C on Si's site next to interstitial Na in alpha-quartz SiO2 (space group P3221) (charge +1) was studied in DFT (r2SCAN), where its Bader charge of Si (one atom 3.8 Å from the defect's centre) equals 3.25 e and its Bader charge of Si (one atom 4.2 Å from the defect's centre) equals 3.26 e.